First-principles data

rhombohedral ordered CdS0.5Se0.5 in R3m, (0001) in-plane biaxial strain of +1%
functional: Stillinger-Weber (force field)
strain energy: 2.023 meV atom⁻¹
average in-plane stress (σxx + σyy)/2 (tensile > 0): 1.218 GPa

monoclinic FeMnB8 in P2/m, -3% strain along [001], no Poisson relaxation
functional: PBE
remark: doubtful
strain energy: 18.52 meV atom⁻¹

tetragonal ordered Ge0.75Si0.25 in P-4m2, uniaxial strain ∥ [001]: -1%
functional: PBE
strain energy: 0.694 meV atom⁻¹
uniaxial stress (tension positive): -0.946 GPa

orthorhombic ordered NiGe0.5Si0.5 in Pmc2_1, +0.75% shear deformation between [001] and [010]
functional: SevenNet-0 (machine-learned potential)
strain energy: 0.161 meV atom⁻¹
τ_shear: 0.532 GPa

trigonal tellurium in P3_221, uniaxial strain ∥ [0001]: +2.4%
functional: r2SCAN+rVV10
strain energy: 2.913 meV atom⁻¹
uniaxial stress (tension positive): 1.182 GPa

monoclinic Cd2MgCaCl8 in P2/m, +3.38% shear deformation between [010] and [100]
functional: optB88-vdW
strain energy: 1.488 meV atom⁻¹
τ_shear: 0.570 GPa

hexagonal zinc telluride in P6_3mc, +3% equibiaxial strain in (0001), other strain components zero
functional: PBE+D3(BJ)
strain energy: 14.99 meV atom⁻¹
average in-plane stress (σxx + σyy)/2 (tensile > 0): 3.157 GPa

rhombohedral ordered AlAs0.5Sb0.5 in R3m, +6.75% shear deformation between [1-100] and [0001]
functional: PBE
strain energy: 10.66 meV atom⁻¹
τ_shear: 1.848 GPa

tetragonal In3Sc3YN7 in I4mm, +5.4% shear deformation between [110] and [001]
functional: PET-OMat-S (machine-learned potential)
strain energy: 14.21 meV atom⁻¹
τ_shear: 6.711 GPa

orthorhombic SnAg6Sb in Pmm2, (001) in-plane biaxial strain of +2%
functional: SevenNet-l3i5 (machine-learned potential)
strain energy: 2.100 meV atom⁻¹
average in-plane stress (σxx + σyy)/2 (tensile > 0): 0.839 GPa

tetragonal ordered Ge0.75Sn0.25 in P-4m2, uniaxial strain ∥ [110]: -1.2%
functional: GFN1-xTB (tight binding)
strain energy: 0.694 meV atom⁻¹
uniaxial stress (tension positive): -0.706 GPa

rutile (titanium(IV) oxide), +1% equibiaxial strain in (001), other strain components zero
functional: AM05
strain energy: 2.491 meV atom⁻¹
average in-plane stress (σxx + σyy)/2 (tensile > 0): 4.296 GPa

orthorhombic Ta2O5 (ditantalum pentoxide) in Cmmm, (001) in-plane biaxial strain of -0.5%
functional: PET-OMat-S+D3(BJ) (machine-learned potential)
strain energy: 1.262 meV atom⁻¹
average in-plane stress (σxx + σyy)/2 (tensile > 0): -2.943 GPa

Tl2LiInCl6 in P-3m1, -1% uniaxial strain along [0001]
functional: PET-OMat-S (machine-learned potential)
strain energy: 0.285 meV atom⁻¹
uniaxial stress (tension positive): -0.308 GPa

hexagonal Ge2Sb2Te5 in P-3m1, +3.6% shear strain between [11-20] and [0001]
functional: rev-vdW-DF2
strain energy: 3.698 meV atom⁻¹
τ_shear: 1.014 GPa

monoclinic ordered Ta1.5Nb0.5O5 in Pm, (100) in-plane biaxial strain of +3%
functional: PET-OMAD-S (machine-learned potential)
strain energy: 32.74 meV atom⁻¹
average in-plane stress (σxx + σyy)/2 (tensile > 0): 12.27 GPa